Computed values

Compound, Case, Method, Remark, Result
WS₂ monolayer supported on a polar α-In₂Se₃-like Ga₂S₃ monolayer, "(2×2)/(√3×√3)R30° supercell, polar layer strained to match, polarization pointing away from WS₂ on its octahedral side", rev-vdW-DF2 with spin-orbit coupling, not checked against measurements, "valence band maximum relative to the vacuum above (at K in the supercell's folded zone) -5.733 eV; projected weight of the highest-energy valence band state on layer 1 from the bottom 0.00 %; projected weight of the highest-energy valence band state on layer 2 from the bottom 100 %; CBM at Γ of the folded supercell Brillouin zone, referenced to the top vacuum level -5.376 eV; share of the CBM partial charge density in layer 1 from the bottom 92 %; share of the CBM partial charge density in layer 2 from the bottom 8 %"
a bilayer of α-In2Se3 (fourfold side up) on α-In2Se3 (fourfold side down) in AbBcA BaCcB stacking, "under a vertical pressure of 1 GPa, sites lettered from the bottom, anions in capitals", rev-vdW-DF2, "not checked against measurements; a layer's own planes slip at some shifts, so it may keep its form only by symmetry", valence-band maximum (VBM) vs. vacuum above the slab -5.153 eV; conduction-band minimum (CBM) measured from the upper-surface vacuum level -4.749 eV
2L InSe in the parallel AbbA BccB structure, "biaxial strain of +4%, stacking sequence read from the bottom up, capital letters denote anions", rev-vdW-DF2 with spin-orbit coupling, not checked against measurements, "valence band maximum with respect to the top-side vacuum level, at 0.20 of the Γ→K distance -5.674 eV; projected weight of the highest-energy valence band state on layer 1 from the bottom 52 %; projected weight of the highest-energy valence band state on layer 2 from the bottom 48 %; conduction band edge at Γ with respect to the vacuum level above the slab -5.303 eV; share of the CBM partial charge density in layer 1 from the bottom 46 %; share of the CBM partial charge density in layer 2 from the bottom 54 %"
"Ga₂Se₃ (monolayer, structure type α-In₂Se₃)", "under -4% biaxial strain, relaxed from a polar initial structure, fourfold-coordinated metal at the bottom and sixfold-coordinated metal on top", HSE06 on r²SCAN+rVV10 geometries, not checked against measurements, valence band maximum at 0.23 of the way from Γ to M relative to the upper vacuum level -6.235 eV; M-valley conduction band edge E_c relative to the vacuum level on the upper side -4.550 eV
bilayer of GaSe-type In2SSe (Se-In-In-S from the bottom) on InSe in AbbA BccB stacking, "stacking order: bottom → top, anions: uppercase, in-plane lattices: strained to match", HSE06 on r²SCAN+rVV10 geometries, not checked against measurements, "valence band maximum with respect to the top-side vacuum level, at 0.19 of the Γ→K distance -6.415 eV; projected weight of the highest-energy valence band state on layer 1 from the bottom 50 %; projected weight of the highest-energy valence band state on layer 2 from the bottom 50 %; conduction band edge at Γ with respect to the vacuum level above the slab -4.479 eV; share of the CBM partial charge density in layer 1 from the bottom 34 %; share of the CBM partial charge density in layer 2 from the bottom 66 %"
an antiparallel bilayer of SnSe2 in AbC AcB stacking, "under a vertical pressure of 1 GPa, sites lettered from the bottom, anions in capitals", r²SCAN+rVV10, not checked against measurements, valence band maximum at 0.29 of the way from Γ to M relative to the upper vacuum level -6.279 eV; projected weight of the highest-energy valence band state on layer 1 from the bottom 59 %; projected weight of the highest-energy valence band state on layer 2 from the bottom 41 %; M-valley conduction band edge E_c relative to the vacuum level on the upper side -5.322 eV; share of the CBM partial charge density in layer 1 from the bottom 34 %; share of the CBM partial charge density in layer 2 from the bottom 66 %
4-layer stack of H-MoTe2 in AbA BcB CbC BaB stacking, "stacking notation starts at the bottom, capitals mark anions", rev-vdW-DF2, not checked against measurements, valence-band maximum (VBM) vs. vacuum above the slab -5.046 eV; conduction-band minimum (CBM) measured from the upper-surface vacuum level -4.226 eV
3-layer stack of MoSi2N4 in AbBcBbA CaAbAaC AcCbCcA stacking, "stacking notation starts at the bottom, capitals mark anions", r²SCAN+rVV10, not checked against measurements, valence-band maximum (VBM) at Γ vs. vacuum above the slab -5.407 eV; projected weight of the highest-energy valence band state on layer 1 from the bottom 3 %; projected weight of the highest-energy valence band state on layer 2 from the bottom 59 %; projected weight of the highest-energy valence band state on layer 3 from the bottom 38 %; E_CBM at K w.r.t. the vacuum above the top surface -3.690 eV; share of the CBM partial charge density in layer 1 from the bottom 100 %
antiparallel bilayer of MoS2 in AbA CbC stacking, "stacking notation starts at the bottom, capitals mark anions", optB86b-vdW, not checked against measurements, valence-band maximum (VBM) vs. vacuum above the slab -5.718 eV; conduction-band minimum (CBM) measured from the upper-surface vacuum level -4.363 eV
5-layer stack of BN in Ab Bc Cb Ba Ac stacking, "stacking notation starts at the bottom, capitals mark anions", rev-vdW-DF2, not checked against measurements, valence-band maximum (VBM) vs. vacuum above the slab -5.620 eV; conduction-band minimum (CBM) measured from the upper-surface vacuum level -1.603 eV
GaS monolayer supported on a polar α-In₂Se₃-like Ga₂S₃ monolayer, "commensurate 1×1 on 1×1 cell with the polar layer strained, its dipole moment away from GaS, contact on its octahedrally coordinated side", HSE06 on r²SCAN+rVV10 geometries, not checked against measurements, "valence band maximum with respect to the top-side vacuum level, at 0.25 of the Γ→K distance -6.719 eV; projected weight of the highest-energy valence band state on layer 1 from the bottom 8 %; projected weight of the highest-energy valence band state on layer 2 from the bottom 92 %; M-valley conduction band edge E_c relative to the vacuum level on the upper side -4.734 eV; share of the CBM partial charge density in layer 1 from the bottom 98 %; share of the CBM partial charge density in layer 2 from the bottom 2 %"
3R-stacked bilayer WS₂ (AbA BcB), "biaxial strain of -1%, stacking sequence read from the bottom up, capital letters denote anions", r²SCAN+rVV10, not checked against measurements, valence-band maximum (VBM) at Γ vs. vacuum above the slab -5.632 eV; projected weight of the highest-energy valence band state on layer 1 from the bottom 47 %; projected weight of the highest-energy valence band state on layer 2 from the bottom 53 %; energy of the conduction band bottom at 0.53 of the Γ-to-K line with the top-side vacuum level set to zero -3.964 eV; share of the CBM partial charge density in layer 1 from the bottom 59 %; share of the CBM partial charge density in layer 2 from the bottom 41 %
"a stack of MoSe2, MoSe2 and WSe2 (bottom to top) in AbA CaC AcA stacking", "sites lettered from the bottom, anions in capitals, strained to a common lattice", HSE06 on r²SCAN+rVV10 geometries, not checked against measurements, valence-band maximum (VBM) at Γ vs. vacuum above the slab -5.408 eV; projected weight of the highest-energy valence band state on layer 1 from the bottom 16 %; projected weight of the highest-energy valence band state on layer 2 from the bottom 52 %; projected weight of the highest-energy valence band state on layer 3 from the bottom 32 %; E_CBM at K w.r.t. the vacuum above the top surface -3.782 eV; share of the CBM partial charge density in layer 1 from the bottom 0.00 %
2L PtSe₂ with antiparallel AbC-AcB stacking order, "compressive normal stress of 4 GPa across the layers, letters run bottom to top, capital letters denote anions", HSE06 on r²SCAN+rVV10 geometries, not checked against measurements, "valence band maximum with respect to the top-side vacuum level, at 0.21 of the Γ→K distance -5.222 eV; projected weight of the highest-energy valence band state on layer 1 from the bottom 52 %; projected weight of the highest-energy valence band state on layer 2 from the bottom 48 %; conduction band edge position E_c relative to the upper vacuum level, at 0.50 of the way from the zone center to M -4.320 eV; share of the CBM partial charge density in layer 1 from the bottom 45 %; share of the CBM partial charge density in layer 2 from the bottom 55 %"
2L HfS₂ with antiparallel AbC-AcB stacking order, "biaxial strain of +4%, stacking sequence read from the bottom up, capital letters denote anions", rev-vdW-DF2, not checked against measurements, valence-band maximum (VBM) vs. vacuum above the slab -6.658 eV; conduction-band minimum (CBM) measured from the upper-surface vacuum level -5.202 eV
BN monolayer supported on a polar α-In₂Se₃-like Al₂Se₃ monolayer, "√7×√7 on √3×√3 cells, rotated by 11°, the polar layer strained to fit, the polar layer's dipole away from BN, which lies on its sixfold side", rev-vdW-DF2, not checked against measurements, valence-band maximum (VBM) vs. vacuum above the slab -6.015 eV; conduction-band minimum (CBM) measured from the upper-surface vacuum level -4.979 eV